amorphous HfO2 between Ru(0001) electrodes, Ru atom (bonded to 9 Ru at 2.56 to 2.78 Å; in the electrode's outer plane) in a stack
functional: r2SCAN ΔSCF
remark: atoms' shifts narrowly missed their lab check; one small model of the interface; the stack has a lower, rebuilt form
Ru 3d binding energy relative to gas-phase RuO₄ (solid referenced to the Fermi level, gas to the vacuum level): -15.56 eV
Ru 3d core-level shift relative to the mean binding energy inside the electrode: -0.42 eV

a-SiO₂ between two Ru(0001) contacts (1.1 extra O/nm²), Ru atom (bonded to 12 Ru at 2.63 to 2.72 Å; 4.2 Å into the electrode from the electrode's outer plane) in a stack
functional: PBEsol ΔSCF on r2SCAN geometries
remark: atoms' shifts narrowly missed their lab check; one small model of the interface
Ru 3d binding energy relative to gas-phase RuO₄ (solid referenced to the Fermi level, gas to the vacuum level): -14.57 eV
Ru 3d core-level shift relative to the mean binding energy inside the electrode: 0.02 eV
Ru 3d BE shift due to initial-state effects, relative to the average BE inside the electrode: 0.02 eV
Ru 3d final-state shift (screening part only) relative to the electrode-interior mean: 0.00 eV